Simulation summary

With WC, we obtain for Al2InPAs2 (I-4m2) a m_e* of 0.10 mₑ.

Calculations on BeZn4STe4 (I-4) with PBEsol yield a m_e* of 0.12 mₑ.

With TASK, we obtain for ordered In0.5Ga0.5S0.75Se0.25 (P3m1) a m_e* of 0.27 mₑ.

With PBEsol, we obtain for ordered BaCaSi0.5Ge0.5Te4 (Pm) (remark: doubtful: the gap is so narrow that the bands may be inverted) a m_e* of 0.33 mₑ.

With r2SCAN, we obtain for CuNa5Sb2 (R-3m) a m_e* of 0.49 mₑ.

With HSE06, we obtain for HgZn3STe3 (R3m) a m_e* of 0.10 mₑ.

With LMBJ, we obtain for LuNaTe2 (R-3m) a m_e* of 0.48 mₑ.

With PBEsol, we obtain for SnRbP (R3m) a m_e* of 0.13 mₑ.

With PBEsol, we obtain for ZnNa2GeTe4 (I-4) a m_e* of 1.18 mₑ.

With r2SCAN, we obtain for SnPbNa2Cl6 (R3) a m_e* of 1.14 mₑ.

Calculations on GaSc2Y2N5 (Immm) with PBEsol yield a m_e* of 0.29 mₑ.

Calculations on ordered Mg0.25Cd0.5Zn0.25Te (Pmm2) with mTASK yield a m_e* of 0.18 mₑ.

Calculations on BiTeF (P3m1) with r2SCAN+D3(BJ) (remark: doubtful) yield a m_e* of 0.24 mₑ.

Calculations on Bi3GaSeTe5 (Pm) with HSE06 yield a m_e* of 0.24 mₑ.

Calculations on IrHfLiGe (F-43m) with PBEsol yield a m_e* of 0.40 mₑ.

With OFR2, we obtain for Ca2PbWO6 (C2/m) a m_e* of 0.47 mₑ.

With r2SCAN, we obtain for ordered Sn0.2Ge0.4Si0.4 (Cm) (remark: doubtful: the gap is so narrow that the bands may be inverted) a m_e* of 0.23 mₑ.

With PBEsol, we obtain for BeLiP (P4/nmm) ([001] axis strained by +1.5%, remaining dimensions unchanged) a m_e* of 0.32 mₑ.

Calculations on PbOsNbLi (F-43m) with SCAN yield a m_e* of 0.44 mₑ.

With WC, we obtain for NaLiZrF6 (P312) (remark: doubtful) a m_e* of 7.27 mₑ.

With BEEF-vdW, we obtain for GaLaOSeS (P21/m) a m_e* of 1.54 mₑ.

With r2SCAN+D3(BJ), we obtain for MgAl2Te4 (R-3m) a m_e* of 0.31 mₑ.

With HSE06, we obtain for AlBiO2S (P4mm) a m_e* of 0.40 mₑ.

With r2SCAN+D4, we obtain for CaRbSbI6 (P312) a m_e* of 1.00 mₑ.

With r2SCAN+D3(BJ), we obtain for ScSb3Se4TeS (Pm) a m_e* of 0.45 mₑ.

With PBEsol+D3(BJ), we obtain for GeSe2O8 (C2/m) a m_e* of 0.55 mₑ.

With rev-vdW-DF2, we obtain for SnTl2MgS4 (I-42m) a m_e* of 0.36 mₑ.

Calculations on NaAlO2 (P63/mmc) (on the lattice of AgAlO2) with SCAN yield a m_e* of 0.41 mₑ.

With PBEsol+D3, we obtain for ordered Ga0.5Al0.5BN2 (Amm2) a m_e* of 0.48 mₑ.

Calculations on MoSnS4 (I-4) with TASK (remark: doubtful: the gap is so narrow that the bands may be inverted) yield a m_e* of 0.86 mₑ.

With PBEsol, we obtain for ThCaRb2S4 (P2/m) a m_e* of 0.73 mₑ.

With PBEsol, we obtain for BaSBr (Immm) a m_e* of 0.85 mₑ.